Computed values

GaInZnO<sub>4</sub> (space group R3m, rhombohedral), As<sub>Zn</sub> defect, ordered model, charge +1 / DFT (r2SCAN) / interatomic distance r(As–O) to the 5th closest O atom: 2.57 Å / As–O stretching force constant for the 5th nearest O atom: 0.4 eV/Å²
α-Al<sub>2</sub>O<sub>3</sub> (space group R-3c, rhombohedral), As<sub>Al</sub> defect, neutral / DFT (PBEsol) / shortest As–O distance around As (×3): 2.02 Å / As–O bond-stretching force constant (3 nearest O neighbours): 4.1 eV/Å² / arsenic–oxygen separation for the 4th to 6th closest neighbouring oxygen atoms: 2.15 Å / k<sub>stretch</sub>(As–O) for the 4th–6th nearest O: 1.8 eV/Å²
monoclinic ZrO<sub>2</sub> (space group P2<sub>1</sub>/c, monoclinic), As<sub>Zr</sub> defect, charge -1 / DFT (PBEsol) / d(As–O) to the closest O atom: 1.86 Å / radial force constant of the shortest As–O pair: 8.4 eV/Å² / interatomic distance r_As–O (2nd nearest O): 1.87 Å / radial As–O force constant k<sub>r</sub> (2nd closest neighbouring O atom): 7.7 eV/Å² / As–O distance (3rd nearest O atom): 1.90 Å / As–O bond-stretching force constant k (3rd closest O atom): 7.1 eV/Å²
MgO (space group Fm-3m, cubic), As<sub>Mg</sub> defect, charge +1 / DFT (PBEsol) / shortest As–O distance around As (×6): 2.13 Å / As–O bond-stretching force constant (6 nearest O neighbours): 0.9 eV/Å²